Calculated properties

electron-induced loss of a singly charged iodine cation from gas-phase ICN leaving neutral CN and 2 free electrons, parent molecule: cyanogen iodide | r²SCAN-D4//ωB97X-D3(BJ) | thermodynamic threshold (T = 0 K) 13.71 eV
Mo(110) with 0.9 F/nm² on the terrace, etch step *MoF2 + *F → MoF3(g) (the Mo is an adatom, and takes F from the terrace), 1.12 nm^2 surface supercell | transition-state theory on RPBE//r²SCAN+rVV10 (remark: not checked against measurements; the products lie above the transition state) | log10 of the first-order rate constant k (s⁻¹) for crossing the barrier at 25 °C -0.5 | log10 of the first-order rate constant k (s⁻¹) for crossing the barrier at 250 °C 5.2 | log10 of the first-order rate constant k (s⁻¹) for crossing the barrier at 600 °C 8.2
rutile TiO2 (P42/mnm), interstitial H next to interstitial H, charge +2 | r2SCAN meta-GGA (remark: such values missed their lab check) | O 1s EB(defective) − EB(pristine) in the initial-state picture for an atom 3.1 Å from the defect centre -0.10 eV | O 1s EB(defective) − EB(pristine) in the initial-state picture for an atom 3.3 Å from the defect centre -0.05 eV | O 1s EB(defective) − EB(pristine) in the initial-state picture for an atom 3.4 Å from the defect centre -0.05 eV | O 1s EB(defective) − EB(pristine) in the initial-state picture for an atom 3.5 Å from the defect centre 0.17 eV | O 1s EB(defective) − EB(pristine) in the initial-state picture for an atom 3.6 Å from the defect centre -0.02 eV | O 1s EB(defective) − EB(pristine) in the initial-state picture for an atom 3.8 Å from the defect centre -0.10 eV
bare TiSi₂ (C54) (001), reaction MoO2Cl2 → MoO2Cl* + Cl* at a full inhibitor layer of butanethiol (bound by BuSH → C4H9S* + H*; 5.1 per nm²), less one molecule per cell,, 1.57 nm² slab cell, gas phase at 10 Pa | transition-state theory on rev-vdW-DF2//r²SCAN+rVV10 (remark: not checked against measurements; from a constrained structure, not a true saddle; the slab has a lower form; with estimated vibrations) | log10 of the forward rate per site in s⁻¹ at 400 °C, ignoring the reverse reaction 4.2
bare Ru(0001), ordered monolayer of the amine C4H11N (R-NH2 → RNH2*, R = butyl), 5.29 molecules per nm², 1 per cell | BEEF-vdW on rev-vdW-DF2 geometries (remark: this kind of calculation missed its lab check; such changes were mostly too negative) | Φ_coated − Φ_uncoated -3.09 eV
the gas-phase dissociative electron attachment e⁻ + Ge(allyl)Cl3 → Ge(allyl)Cl2⁻ + Cl | r²SCAN-D4//ωB97X-D3(BJ) (remark: not checked against measurements) | thermodynamic threshold (T = 0 K) 0.93 eV
clean W(110), reaction HfCp2Cl2 → Hf(C5H5)2Cl* + Cl* (HfCp2Cl2 = dichlorobis(cyclopentadienyl)hafnium) at a full inhibitor layer of bis(dimethylamino)dimethylsilane (bound by SiMe2(NMe2)2 → SiC4H12N* + C2H6N*; 1.3 per nm²), simulation cell cross-section 1.48 nm² | optB88-vdW//r²SCAN+rVV10 (remark: not checked against measurements; a product has no bond to the surface, and might desorb; the inhibitors move aside, over an unknown barrier) | reaction energy before product desorption, relative to the separated reactants 0.46 eV
the gas-phase reaction Ru(EtCp)Et(CO)2 + NH3 → Ru(EtCp)(NH2)(CO)2 + C2H6 | transition-state theory on PBE0-D3(BJ) (remark: not checked against measurements; the barrier from the reactants' complex may be much higher) | log10 k_eff (s⁻¹) per molecule at 100 Pa co-reactant pressure and 200 °C -22.0 | log10 k_eff (s⁻¹) per molecule at 100 Pa co-reactant pressure and 300 °C -17.7 | log10 k_eff (s⁻¹) per molecule at 100 Pa co-reactant pressure and 400 °C -14.6
ZnO (wurtzite), (0001)-oriented film, ε = +3% (biaxial), monodomain | r²SCAN+rVV10 (remark: not checked against measurements) | e33 1.83 C m⁻² | e31 -0.44 C m⁻² | e15 -0.41 C m⁻² | effective piezoelectric stress coefficient e31,f of a clamped film -1.66 C m⁻²
*CCHCHCHCCH₂CH₂CHO → *CCHCHCHCCH₂CH₂CO + *H over Rh(111) | optB88-vdW//rev-vdW-DF2 (remark: not checked against measurements) | energy of reaction with all species adsorbed separately -0.62 eV
gas-phase reaction B(NEt2)3 + H2O → B(NEt2)2(OH) + HNEt2 | transition-state theory on PBE0-D3(BJ) (remark: not checked against measurements; the barrier from the reactants' complex may be much higher) | log10 k_eff (s⁻¹) per molecule at 100 Pa co-reactant pressure and 200 °C -8.5 | log10 k_eff (s⁻¹) per molecule at 100 Pa co-reactant pressure and 300 °C -6.5 | log10 k_eff (s⁻¹) per molecule at 100 Pa co-reactant pressure and 400 °C -5.1
gaseous Mo(tBu)Cl5, name: (tert-butyl)pentachloromolybdenum | B2GP-PLYP-D3(BJ)//ωB97X-D3(BJ) (remark: not checked against measurements; spin-contaminated; the neutral has a lower form) | vertical EA 3.21 eV